Simulation summary

According to r2SCAN+rVV10, the (2 1 3) facet of ordered Hg₀.₅Zn₀.₅SnSb₂ [I4̄] has a surface energy γ of 0.59 J m⁻².